DFT results

tetragonal CuBe$_{2}$GaSe$_{4}$ (space group I$\bar{4}$) was studied in DFT-r2SCAN, where its density equals 5.02 g cm⁻³, its E$_{hull}$ (compound itself excluded from the hull) equals 18 meV/atom and its cohesive energy per atom equals 3.79 eV/atom. orthorhombic Y$_{5}$Ge$_{2}$Sb$_{2}$ (space group Cmce) was studied in DFT-r2SCAN, where its density equals 5.78 g cm⁻³, its E$_{hull}$ (compound itself excluded from the hull) equals 8 meV/atom, its cohesive energy per atom equals 4.87 eV/atom and its density of states at the Fermi level equals 0.77 per eV per atom. Within r2SCAN+rVV10, SbB3O6 (space group C2) is found to have a density of 3.88 g cm⁻³, an E$_{hull}$ (compound itself excluded from the hull) of -23 meV/atom and a cohesive energy per atom of 6.16 eV/atom. Within DFT-r2SCAN, orthorhombic Ba$_{3}$TeO$_{4}$Br$_{2}$ (space group Amm2) is found to have a density of 5.21 g cm⁻³, an E$_{hull}$ (compound itself excluded from the hull) of 15 meV/atom and a cohesive energy per atom of 4.68 eV/atom. Within DFT-r2SCAN, monoclinic Ag$_{5}$Au$_{4}$Zn$_{2}$ (space group P2/m) is found to have a density of 12.85 g cm⁻³, an E$_{hull}$ (compound itself excluded from the hull) of 30 meV/atom, a cohesive energy per atom of 2.91 eV/atom and a density of states at the Fermi level of 0.26 per eV per atom. tetragonal Sc$_{2}$RhIn (space group P4/mmm) was studied in DFT-r2SCAN, where its density equals 6.52 g cm⁻³, its E$_{hull}$ (compound itself excluded from the hull) equals 30 meV/atom, its cohesive energy per atom equals 4.76 eV/atom and its density of states at the Fermi level equals 0.62 per eV per atom. monoclinic Mn$_{3}$Sn(PO$_{4}$)$_{4}$ (space group Pm) was studied in r2SCAN+U, where its density equals 3.84 g cm⁻³ and its E$_{hull}$ (compound itself excluded from the hull) equals 30 meV/atom. orthorhombic CaFe$_{2}$O$_{4}$ (space group Cmcm) was studied in DFT-r2SCAN, where its density equals 4.82 g cm⁻³, its E$_{hull}$ (compound itself excluded from the hull) equals 32 meV/atom and its cohesive energy per atom equals 5.38 eV/atom. When CaFe2O4 (Pnma) is measured, the density is 4.68 g/cm³. rhombohedral Y$_{3}$ScS$_{6}$ (space group R3) was studied in DFT-r2SCAN, where its density equals 3.45 g cm⁻³, its E$_{hull}$ (compound itself excluded from the hull) equals 37 meV/atom and its cohesive energy per atom equals 5.73 eV/atom. triclinic CaHf$_{15}$O$_{31}$ (space group P1) was studied in DFT-r2SCAN, where its density equals 9.54 g cm⁻³, its E$_{hull}$ (compound itself excluded from the hull) equals 48 meV/atom and its cohesive energy per atom equals 7.69 eV/atom. Within DFT-r2SCAN, tetragonal Hf$_{2}$Zn (space group I4/mmm) is found to have a density of 11.98 g cm⁻³, an E$_{hull}$ (compound itself excluded from the hull) of -14 meV/atom, a cohesive energy per atom of 4.93 eV/atom and a density of states at the Fermi level of 0.67 per eV per atom. Cd4Te3Se (space group Pmm2) was studied in r2SCAN+rVV10, where its density equals 5.74 g cm⁻³, its E$_{hull}$ (compound itself excluded from the hull) equals 8 meV/atom and its cohesive energy per atom equals 2.49 eV/atom. orthorhombic ScTi$_{4}$N$_{5}$ (space group Immm) was studied in DFT-r2SCAN, where its density equals 5.19 g cm⁻³, its E$_{hull}$ (compound itself excluded from the hull) equals 13 meV/atom, its cohesive energy per atom equals 6.64 eV/atom and its density of states at the Fermi level equals 0.37 per eV per atom. Within DFT-r2SCAN, tetragonal Zn$_{2}$GeSe$_{4}$ (space group I$\bar{4}$2m) is found to have a density of 5.02 g cm⁻³ and an E$_{hull}$ (compound itself excluded from the hull) of 9 meV/atom. KAg3TeSe (space group C2/m) was studied in r2SCAN+rVV10, where its density equals 6.17 g cm⁻³, its E$_{hull}$ (compound itself excluded from the hull) equals 23 meV/atom and its cohesive energy per atom equals 3.05 eV/atom. monoclinic Li$_{2}$HfO$_{3}$ (space group C2/c) was studied in DFT-r2SCAN, where its density equals 6.70 g cm⁻³, its E$_{hull}$ (compound itself excluded from the hull) equals -23 meV/atom and its cohesive energy per atom equals 6.01 eV/atom. Experimentally, Li2HfO3 (Cc) has a density of 6.54 g/cm³ (directly measured, not X-ray density). Within DFT-r2SCAN, Sr2CaGe2N2 (space group P21/m) is found to have a density of 4.32 g cm⁻³, an E$_{hull}$ (compound itself excluded from the hull) of 22 meV/atom, a cohesive energy per atom of 4.12 eV/atom and a density of states at the Fermi level of 0.14 per eV per atom. Within r2SCAN+rVV10, tetragonal AgCd$_{2}$AlSe$_{4}$ (space group I$\bar{4}$2m) is found to have a density of 5.33 g cm⁻³, an E$_{hull}$ (compound itself excluded from the hull) of -1 meV/atom and a cohesive energy per atom of 3.26 eV/atom. trigonal HgPt$_{2}$Te$_{3}$ (space group P$\bar{3}$m1) was studied in r2SCAN+rVV10, where its density equals 10.93 g cm⁻³, its E$_{hull}$ (compound itself excluded from the hull) equals -32 meV/atom, its cohesive energy per atom equals 3.81 eV/atom and its density of states at the Fermi level equals 0.20 per eV per atom. Within DFT-r2SCAN, monoclinic HfZrO (space group P2$_{1}$/c) is found to have a density of 10.16 g cm⁻³, an E$_{hull}$ (compound itself excluded from the hull) of 23 meV/atom, a cohesive energy per atom of 6.90 eV/atom and a density of states at the Fermi level of 0.28 per eV per atom. Within DFT-r2SCAN, ZrSnTe4 (space group Cmc21) is found to have a density of 5.92 g cm⁻³, an E$_{hull}$ (compound itself excluded from the hull) of -7 meV/atom and a cohesive energy per atom of 3.65 eV/atom. Within DFT-r2SCAN, orthorhombic MgIrO$_{4}$ (space group Cmmm) is found to have a density of 7.18 g cm⁻³, an E$_{hull}$ (compound itself excluded from the hull) of 40 meV/atom, a cohesive energy per atom of 4.83 eV/atom and a density of states at the Fermi level of 0.26 per eV per atom. Within DFT-r2SCAN, TbTiO3F (space group P21/c) is found to have a density of 6.35 g cm⁻³ and an E$_{hull}$ (compound itself excluded from the hull) of 11 meV/atom. tetragonal Cu$_{2}$ZnGeTe$_{4}$ (space group I$\bar{4}$) was studied in r2SCAN+rVV10, where its density equals 6.02 g cm⁻³, its E$_{hull}$ (compound itself excluded from the hull) equals 11 meV/atom, its cohesive energy per atom equals 3.21 eV/atom and its density of states at the Fermi level equals 0.01 per eV per atom. As measured, Cu2ZnGeTe4 (stannite, I-42m) has a density of 6.067 g/cm³ (300 K, X-ray). Within rev-vdW-DF2, LaTe3 (space group Cmcm) is found to have a density of 6.74 g cm⁻³, an E$_{hull}$ (compound itself excluded from the hull) of -11 meV/atom and a density of states at the Fermi level of 0.25 per eV per atom. Experimentally, it has a density of 6.88 g/cm³ (orthorhombic (pseudotetragonal)). orthorhombic Ac$_{3}$AlSe$_{6}$ (space group Cmc2$_{1}$) was studied in r2SCAN+rVV10, where its density equals 6.17 g cm⁻³, its E$_{hull}$ (compound itself excluded from the hull) equals 27 meV/atom and its cohesive energy per atom equals 5.18 eV/atom. Within DFT-r2SCAN, cubic Tl$_{3}$NbS$_{4}$ (space group I$\bar{4}$3m) is found to have a density of 6.00 g cm⁻³, an E$_{hull}$ (compound itself excluded from the hull) of -54 meV/atom and a cohesive energy per atom of 3.86 eV/atom. Within DFT-r2SCAN, tetragonal Ta$_{5}$Ga$_{3}$ (space group I4/mcm) is found to have a density of 13.90 g cm⁻³, an E$_{hull}$ (compound itself excluded from the hull) of 18 meV/atom, a cohesive energy per atom of 6.36 eV/atom and a density of states at the Fermi level of 0.52 per eV per atom. Within DFT-PBEsol, Sc2Mo (space group P4/nmm) is found to have a density of 5.04 g cm⁻³, an E$_{hull}$ (compound itself excluded from the hull) of 26 meV/atom and a density of states at the Fermi level of 1.33 per eV per atom. Within DFT-r2SCAN, orthorhombic Sn$_{2}$Te$_{3}$ (space group Pnma) is found to have a density of 6.01 g cm⁻³, an E$_{hull}$ (compound itself excluded from the hull) of 38 meV/atom, a cohesive energy per atom of 2.85 eV/atom and a density of states at the Fermi level of 0.09 per eV per atom. Na2Se2 (space group P63/mmc) was studied in DFT-r2SCAN, where its density equals 3.37 g cm⁻³, its E$_{hull}$ (compound itself excluded from the hull) equals -16 meV/atom and its cohesive energy per atom equals 2.81 eV/atom. As measured, Na2Se2 (P63/mmc) has a density of 3.35 g/cm³ (Li2O2 type). Within DFT-r2SCAN, tetragonal Zr$_{3}$GeO$_{8}$ (space group I$\bar{4}$2m) is found to have a density of 5.96 g cm⁻³, an E$_{hull}$ (compound itself excluded from the hull) of 2 meV/atom and a cohesive energy per atom of 6.89 eV/atom.